GFN1-xTB (tight binding) gives 3R-NbSe2 (R3m) (remark: doubtful: it relaxed to a cell whose proportions differ from the given one's by over 8%) a min. optical phonon freq. at Γ (imag. as negative) of 93.51 cm^-1.

r2SCAN gives tin lead silicide (Sn$_{2}$PbSi$_{5}$) (P-42m) (uniaxial strain ε = -0.75% along [001]) a min. optical phonon freq. at Γ (imag. as negative) of 59.62 cm^-1.

PBEsol gives BrCd$_{3}$I$_{2}$P (Pm) a min. optical phonon freq. at Γ (imag. as negative) of 23.63 cm^-1.

PBEsol predicts that Al3NPAs (P3m1) (at 8 GPa) has a min. optical phonon freq. at Γ (imag. as negative) of 58.04 cm^-1.

PET-OMat-S (machine-learned potential) gives Sr2AuAl (R3m) a min. optical phonon freq. at Γ (imag. as negative) of 71.10 cm^-1.

PBEsol predicts that yttrium germanide (YGe$_{2}$) (P6/mmm) has a min. optical phonon freq. at Γ (imag. as negative) of 48.94 cm^-1.

PBEsol gives BrCl$_{5}$Cs$_{2}$Ge (I4mm) (uniaxial ε_[110] = +1.6%, ε$_{⊥}$ = 0) a min. optical phonon freq. at Γ (imag. as negative) of 42.46 cm^-1.

PBEsol predicts that Zr4GeC2As (P-6m2) has a min. optical phonon freq. at Γ (imag. as negative) of 90.78 cm^-1, a basal-plane ρ$_{e}$-ph at 300 K of 21.08 micro-ohm cm, a phonon-limited resistivity along the c axis at 300 K of 44.21 micro-ohm cm, an electron-phonon coupling parameter of 0.258 and a 300 K electron mean free path of 9.277 nm.

PBEsol gives calcium molybdenum oxide (CaMoO$_{4}$) (P2/c) (remark: doubtful: it relaxed to a cell whose proportions differ from the given one's by over 8%) a min. optical phonon freq. at Γ (imag. as negative) of 64.35 cm^-1, a ⟨ε$_{∞}$⟩ of 4.263 and a direction-averaged n(0) of 2.065. As measured, CaMoO4 (powellite, tetragonal, I41/a) has a refractive index of 1.974 (at 589 nm).

PBEsol predicts that La2Rh4NiPdB2 (I4/mmm) (+1.5% uniaxial strain along [001]) has a min. optical phonon freq. at Γ (imag. as negative) of 48.15 cm^-1.

BLYP gives AlB2-type B$_{2}$Nb (P6/mmm) ([11-20]–[0001] shear strain: +3.6%) a min. optical phonon freq. at Γ (imag. as negative) of 358.9 cm^-1.

r2SCAN gives rutile O$_{2}$V (at 2.5 GPa) a min. optical phonon freq. at Γ (imag. as negative) of -284.5 cm^-1.

r2SCAN predicts that Al$_{3}$Ga$_{3}$InP$_{4}$Sb$_{3}$ (Cm) (under biaxial strain of -3% in the (001) plane) has a min. optical phonon freq. at Γ (imag. as negative) of 32.38 cm^-1.

HSE06 gives As$_{2}$CuSc$_{3}$Te$_{2}$ (P-4m2) a min. optical phonon freq. at Γ (imag. as negative) of 33.86 cm^-1.

LDA gives AlB2-type Si$_{2}$Y a min. optical phonon freq. at Γ (imag. as negative) of 138.3 cm^-1.

PBEsol gives MgZn$_{3}$Zr$_{4}$Rh$_{4}$ intermetallic (I4mm) (uniaxial strain ε = -0.8% along [001]) a min. optical phonon freq. at Γ (imag. as negative) of 56.86 cm^-1.

PET-OMat-S (machine-learned potential) gives GaAl3P3Sb (Cm) (-1% uniaxial strain along [010]) a min. optical phonon freq. at Γ (imag. as negative) of 59.01 cm^-1.

PBEsol gives cadmium mercury zinc sulfide (Cd$_{2}$HgZn$_{3}$S$_{6}$) (P3m1) a min. optical phonon freq. at Γ (imag. as negative) of 23.84 cm^-1.

PET-MAD-S 1.6+D3(BJ) (machine-learned potential) predicts that Au$_{2}$Br$_{3}$IRb$_{6}$ (C2) has a min. optical phonon freq. at Γ (imag. as negative) of 31.72 cm^-1.

PBEsol gives Mn2CoGa (F-43m) (+3.6% biaxial strain in the (001) plane, other dimensions held) (remark: doubtful) a min. optical phonon freq. at Γ (imag. as negative) of 190.5 cm^-1.

r2SCAN gives full-Heusler Co$_{2}$GeMn (uniaxial strain ε = +1.6% along [111]) a min. optical phonon freq. at Γ (imag. as negative) of 206.8 cm^-1.

SevenNet-l3i5 (machine-learned potential) gives NbRu2Ga (Fm-3m) (on the lattice of VRu2Ga) a min. optical phonon freq. at Γ (imag. as negative) of 182.4 cm^-1.

CHGNet 0.3.0 (machine-learned potential) predicts that Ru$_{2}$Co$_{2}$Ni intermetallic (P2/m) (under biaxial strain of -1% in the (001) plane) has a min. optical phonon freq. at Γ (imag. as negative) of -42.39 cm^-1.

LDA gives SeTe$_{2}$Zn$_{3}$ (I-4m2) a min. optical phonon freq. at Γ (imag. as negative) of 42.32 cm^-1.